According to HSE06, Tl3Y5O12 (Pba2, No. 32) has a magnetic moment of 0.00 μB per atom.
At the r2SCAN level, a (130)-oriented W3FeB3 surface (Cmcm, No. 63) shows a surface energy of 2.99 J/m².
According to r2SCAN, Y3Sb (P42/n, No. 86) (remark: the magnetic order is undecided) has a largest atomic moment of 0.22 μB, a magnetisation of 0.00 T, a size of the spin polarisation at Fermi level of 0.00 % and a lead of parallel spins over the best other order of -1 meV per magnetic atom.
According to HSE06, Cu7HgTeI7 (R3m, No. 160) has a calculated band gap of 1.17 eV.
At the RPBE level, CaYNi4 (F-43m) (compare: mixture) shows a volume in RPBE of 16.01 Å³ per atom, a formation energy in RPBE of -0.285 eV per atom and a largest moment on an atom in RPBE of 0.00 μB.
At the r2SCAN level, K3Sr2Ca2Bi3F20 (I41/amd, No. 141) shows a density of 4.89 g/cm³, an energy above competing phases of 25 meV/atom and a cohesive energy of 4.51 eV/atom.
At the HSE06 level, AlCrV2O6 (R3) shows a magnetic moment of 0.00 μB per atom.
According to r2SCAN, a (001)-oriented TaMo7Ge4Si12 surface (P4/mmm, No. 123) has a surface energy of 1.89 J/m².
At the r2SCAN level, LaMgGe (P4/nmm, No. 129) (treated as non-magnetic) shows a density of 5.27 g/cm³, a cohesive energy of 3.85 eV/atom and a states at Fermi level of 1.088 per eV per atom.
At the r²SCAN+rVV10 level, HgF2·H2O (Pnma, No. 62) shows a formation energy of -1.34 eV per atom.
According to r2SCAN, Pd3Hg7 (P21/m, No. 11) has a density of 12.52 g/cm³, an energy above competing phases of 21 meV/atom, a cohesive energy of 1.70 eV/atom and a states at Fermi level of 0.37 per eV per atom.
According to r2SCAN, LaAl4C3N (C2/m, No. 12) has a density of 4.39 g/cm³, an energy above competing phases of 1 meV/atom and a cohesive energy of 5.71 eV/atom.
According to r²SCAN+rVV10, CsAsSe6 (Pmn21, No. 31) has a density of 4.22 g/cm³, an energy above competing phases of 75 meV/atom and a cohesive energy of 2.82 eV/atom.
According to r2SCAN, YZnAsO (P4/nmm, No. 129) has a formation energy of -2.04 eV per atom.
At the r2SCAN level, ThPt12 (I4/mmm, No. 139) shows a magnetic moment of 0.00 μB per atom.
According to HSE06, R-Nb2O5 has a calculated band gap of 3.69 eV. Measurements on Nb2O5 (phase not stated) find a band gap of 3.49 eV (approximate).